Computed values

Task: estimate the r2SCANh result for Li3CuNb8O22 [P1].
Answer: theoretical minimum direct band gap 2.72 eV, theoretical energy gap including spin-orbit interaction 2.66 eV, density 4.75 g/cm^3 and energy above the convex hull of competing phases 48 meV atom⁻¹